DFT results

Pd4GeSi in C2/m, (100) surface plane, thickness t = 13.2 Å by PET-OMAD-S (machine-learned potential) (remark: doubtful) -> surface energy σ 1.15 J/m2
W2Nb in Fmmm, (010) surface plane, thickness t = 11.4 Å by PBE+SOC (remark: doubtful: it includes the strain energy of another functional's geometry) -> surface energy σ 2.93 J/m2